DFT results

## C14H12CdN8S2 [C2/c]
r2SCAN+rVV10 shifted to the HSE06 gap results
index of refraction at 589 nm for light polarized 28° from the c-axis: 1.72
refractive index n at 36° from [100] (λ = 589 nm): 1.85
index of refraction for b-polarized light (589 nm): 1.94

## Pd3VTe4 [R3m]
r2SCAN+rVV10 results
number of electrons in occupied 4d states per Pd atom: 9.3
Pd 4d-band center vs. EF (occupied states): -3.18 eV
number of electrons in occupied 3d states per V atom: 4.0
V 3d-band center vs. EF (occupied states): -1.67 eV
number of electrons in occupied 5s states per Te atom: 1.8
Te 5s-band center vs. EF (occupied states): -11.74 eV

## Y7IrS5 [Cmc21]
r2SCAN results
net magnetization: 0.013 T
spin polarization at EF: -2 %

## Ca2CuNSe [P4/mmm]
r2SCAN+SOC results
valence-band spin splitting: 0.00 meV
coefficient α of the SOC-induced valence-band spin splitting: 0.00 eV Å
magnitude of the conduction-band spin splitting: 0.00 meV
spin-splitting parameter α of the conduction band: 0.00 eV Å

## PbSi7P10 [P1]
r2SCAN results
zz component of the Pb electric-field-gradient tensor in its principal axis system: 47.5 ×10²¹ V/m²
asymmetry parameter of the electric field gradient at Pb: 0.48

## BiH4Cl [P21/m]
r2SCAN+rVV10 results
valence band DOS mass: 1.5 m_e
300 K effective density of valence-band states NV: 4.5e+19 per cm³
VB1–VB2 splitting: 0.10 eV

## GdScO3 [P63/mmc]
HSE06 results
calculated direct band gap: 4.81 eV

## Ac2AuIrO8 [P-1]
r2SCAN results
zz component of the Ac electric-field-gradient tensor in its principal axis system: -27.1 ×10²¹ V/m²
asymmetry parameter of the electric field gradient at Ac: 0.15

## Rb2HgGa2Cl6 [P-1]
r2SCAN+rVV10 results
average Bader volume of Rb: 29.1 Å3
average Bader volume of Hg: 42.0 Å3
average Bader volume of Ga: 15.7 Å3
average Bader volume of Cl: 33.9 Å3

## Ca2Ag5Zn2Al [P4/mbm]
r2SCAN results
absolute value of eQV_zz/h at the zinc nucleus: 4.94 MHz
highest-frequency Zn NQR line: 1.35 MHz
zz component of the Al electric-field-gradient tensor in its principal axis system: 0.29 ×10²¹ V/m²
asymmetry parameter of the electric field gradient at Al: 0.00
absolute value of eQV_zz/h at the aluminum nucleus: 1.04 MHz
highest-frequency Al NQR line: 0.313 MHz

## MgAu5In2 [I4/mmm]
r2SCAN results
N(EF) with SOC: 0.28 per eV per atom

## Hf2Pd9Cu [P4/mmm]
r2SCAN results
mean atomic volume: 15.3 A^3/atom